crystal & space group & case & method & remark & ²⁹Si isotropic hyperfine coupling constant [MHz] & b(²⁹Si) (A∥ = a + 2b) [MHz] \\
\hline
diamond cubic Si & Fd-3m & Sb on Si's site next to interstitial C, charge +2, spin 1/2, about Cs symmetry, nucleus: Si with 4 Si at 2.29 to 2.36 Å, 3.39 Å from the atom with the most spin, mean of 2 alike & PBEsol on HSE06 geometries & another electronic state than HSE06's; the isotropic part lacks core polarization & -18.1 & -1.12 \\